DFT results

Within PBE, NbWO4 in Cmmm is found to have a mean density of states in a window of roughly ±0.2 eV centred on EF of 0.495 states/eV per atom. AlSb was studied in r2SCAN, where its Hill-averaged shear modulus GH equals 32.36 GPa, its VRH Young's modulus equals 81.36 GPa, its C11 equals 86.09 GPa, its C12 equals 40.71 GPa and its C44 equals 41.05 GPa. When AlSb (F-43m) is measured, the shear modulus is 33 GPa (polycrystal, 298 K), the Young's modulus is 83 GPa (polycrystal, 298 K), the C11 is 89.39 GPa (sphalerite, 300 K, ultrasonic wave propagation), the C12 is 44.27 GPa (single crystal, 300 K) and the C44 is 41.55 GPa (sphalerite, 300 K, ultrasonic wave propagation). Fe2Co3Ni3 in P4mm ((001) plane strained biaxially by -3%) was studied in PBEsol, where its volume per atom equals 10.3 Å³/atom. Within PBE, ordered YScAl0.5In1.5N4 in P2 (uniaxial strain ∥ [001]: -1.5%) is found to have a volume per atom of 12.5 Å³/atom. V2SSeTe2 in P3m1 was studied in LDA (remark: doubtful: it includes the strain energy of another functional's geometry), where its formation energy equals -0.59 eV per atom. Within r2SCAN, TaPtS4 in P2/m (remark: doubtful: it includes the strain energy of another functional's geometry) is found to have a formation energy of -0.71 eV per atom. Within MACE-MPA-0 (machine-learned potential), Mg4ReN4 in P-43m ((001) plane strained biaxially by +1.5%) is found to have a volume per atom of 13.0 Å³/atom. cubic SrTiO3 in Pm-3m (uniaxial strain ∥ [111]: +3%) was studied in PBE, where its calculated bandgap energy equals 1.70 eV. In experiments on unstrained SrTiO3 (Pm-3m), the band gap is 3.2 eV (298 K).